{"formula": "WCo6Ge", "sg": "Fm-3m", "xc": "r2SCAN", "calculated bandgap [eV]": 0.0}
{"formula": "Ni3Pb2Sn", "sg": "P-3m1", "xc": "r2SCAN", "V/N [Å3/atom]": 20}
{"formula": "In2TeS", "sg": "R3m", "xc": "HSE06", "calculated minimum direct band gap [eV]": 0.91, "calculated band gap including spin-orbit coupling [eV]": 0.76}
{"formula": "Ru3ZnAl5", "sg": "Fdd2", "xc": "r2SCAN", "enthalpy of formation [eV per atom]": -0.6}